amorphous In-Zn oxide (In:Zn = 5:1), Zn atom (bonded to 5 O at 2.00 to 2.32 Å), defect-free, quenched sample 7; DFT (r2SCAN) (remark: such values missed their lab check; a learned potential made the glass); electric quadrupole interaction constant C_Q(⁶⁷Zn): 24.5 MHz; electric-field-gradient (EFG) asymmetry η: 0.53
amorphous Ga-Zn oxide (Ga:Zn = 1:5), Zn atom (bonded to 4 O at 1.94 to 2.13 Å) (the lower in coupling of 2 such), defect-free, quenched sample 3; DFT (r2SCAN) (remark: such values missed their lab check; a learned potential made the glass); electric quadrupole interaction constant C_Q(⁶⁷Zn): 28.3 MHz; electric-field-gradient (EFG) asymmetry η: 0.45
amorphous mixed oxide of indium, gallium and zinc in the atomic proportions 2:1:3, Zn atom (bonded to 5 O; to 4 O without the defect; 2.22 Å from the defect) at interstitial H (charge -1; as a hydroxyl; nearest metals Zn at 2.2 Å, In at 2.4 Å, In at 2.6 Å, Zn at 2.7 Å and Zn at 2.8 Å); DFT (r2SCAN) (remark: such values missed their lab check; a learned potential made the glass; it may ionize in a larger cell; metals trap two of the electrons, and in HSE06 such forms are almost never as stable as charge +1); electric quadrupole interaction constant C_Q(⁶⁷Zn): -15.9 MHz; electric-field-gradient (EFG) asymmetry η: 0.66
amorphous In-Zn oxide (In:Zn = 1:1), Zn atom (bonded to 4 O; 3.90 Å from the defect) at interstitial H (charge -1; as H on metal; nearest metals Zn at 1.6 Å, Zn at 1.7 Å, In at 3.3 Å, Zn at 3.5 Å and In at 3.6 Å); DFT (r2SCAN) (remark: such values missed their lab check; a learned potential made the glass; usually not the lowest form at this charge); electric quadrupole interaction constant C_Q(⁶⁷Zn): 32.5 MHz; electric-field-gradient (EFG) asymmetry η: 0.39
a-InZnO (In:Zn = 1:2), Zn atom (bonded to 4 O; 3.07 Å from the defect) at interstitial H (charge -1; as a hydroxyl; nearest metals Zn at 2.2 Å, In at 2.5 Å, Zn at 2.5 Å, Zn at 2.6 Å and Zn at 2.7 Å); HSE06 on r2SCAN geometries (remark: such values missed their lab check; a learned potential made the glass; it may ionize in a larger cell; metals trap two of the electrons, and in HSE06 such forms are almost never as stable as charge +1; includes a lasting rearrangement of the glass); electric quadrupole interaction constant C_Q(⁶⁷Zn): -16.6 MHz
amorphous mixed oxide of indium, gallium and zinc in the atomic proportions 5:1:3, Zn atom (bonded to 4 O; 3.76 Å from the defect) at an O vacancy holding one H (charge -1; as H on metal; the missing O was bonded to 3 In and 1 Zn; nearest metals In at 2.0 Å, In at 2.0 Å, Zn at 2.3 Å, In at 2.5 Å and In at 3.7 Å); LAK on r2SCAN geometries (remark: such values missed their lab check; a learned potential made the glass; it may ionize in a larger cell; metals trap two of the electrons, and in HSE06 such forms are almost never as stable as charge +1); electric quadrupole interaction constant C_Q(⁶⁷Zn): 19.1 MHz
a-GaZnO (Ga:Zn = 1:1), Zn atom (bonded to 4 O; 3.99 Å from the defect) at an O vacancy (charge 0; the missing O was bonded to 2 Ga and 1 Zn; nearest metals Ga at 1.5 Å, Ga at 1.7 Å, Zn at 2.5 Å, Ga at 3.5 Å and Ga at 3.8 Å); LAK on r2SCAN geometries (remark: such values missed their lab check; a learned potential made the glass); electric quadrupole interaction constant C_Q(⁶⁷Zn): 17.6 MHz
amorphous mixed oxide of indium, gallium and zinc in the atomic proportions 1:1:2, Zn atom (bonded to 5 O; 3.91 Å from the defect) at an O vacancy (charge 0; the missing O was bonded to 2 Ga and 1 Zn; nearest metals Zn at 1.5 Å, Ga at 1.8 Å, Ga at 2.1 Å, Zn at 3.1 Å and Zn at 3.3 Å); LAK on r2SCAN geometries (remark: such values missed their lab check; a learned potential made the glass; includes a lasting rearrangement of the glass; the sign means little, as η is near 1); electric quadrupole interaction constant C_Q(⁶⁷Zn): 28.9 MHz
amorphous Ga-Zn oxide (Ga:Zn = 1:2), Zn atom (bonded to 4 O; 2.21 Å from the defect) at interstitial H (charge -1; as a hydroxyl; nearest metals Zn at 2.2 Å, Zn at 2.4 Å, Zn at 2.4 Å, Zn at 2.5 Å and Zn at 2.6 Å); HSE06 on r2SCAN geometries (remark: such values missed their lab check; a learned potential made the glass; metals trap two of the electrons, and in HSE06 such forms are almost never as stable as charge +1; includes a lasting rearrangement of the glass); electric quadrupole interaction constant C_Q(⁶⁷Zn): 32.7 MHz
a-InZnO (In:Zn = 1:5), Zn atom (bonded to 4 O at 1.91 to 2.08 Å), non-defective cell, melt-quench realization 5; DFT (r2SCAN) (remark: such values missed their lab check; a learned potential made the glass); electric quadrupole interaction constant C_Q(⁶⁷Zn): -16.4 MHz; electric-field-gradient (EFG) asymmetry η: 0.09
amorphous In-Zn oxide (In:Zn = 2:1), Zn atom (neighbours O at 1.87, 1.95 and 2.16 Å; H at 1.60 Å; nearest metal Zn at 2.61 Å; 1.6 Å from the defect) at an O vacancy holding two H (charge 0; as two H on metals; the missing O was bonded to 1 In and 2 Zn; nearest metals Zn at 2.0 Å, In at 2.1 Å, Zn at 2.3 Å, In at 3.4 Å and In at 3.4 Å); HSE06 on r2SCAN geometries (remark: such values missed their lab check; a learned potential made the glass); electric quadrupole interaction constant C_Q(⁶⁷Zn): -33.0 MHz; electric-field-gradient (EFG) asymmetry η: 0.57
a-GaZnO (Ga:Zn = 5:1), Zn atom (bonded to 4 O; 3.36 Å from the defect) at interstitial H (charge +1; as a hydroxyl; nearest metals Ga at 2.4 Å, Ga at 2.4 Å, Ga at 2.8 Å, Ga at 3.0 Å and Ga at 3.1 Å); DFT (r2SCAN) (remark: such values missed their lab check; a learned potential made the glass); electric quadrupole interaction constant C_Q(⁶⁷Zn): -16.5 MHz; electric-field-gradient (EFG) asymmetry η: 0.74